DFT results

Al/Co-terminated CoAl(110) with adsorbed AlCl | rev-vdW-DF2 | smallest bond length between Al of the adsorbate and Co of the surface: 2.35 Å | shortest Al_ads–Al_surf distance: 2.76 Å | r(Al–Cl) within the adsorbate: 2.10 Å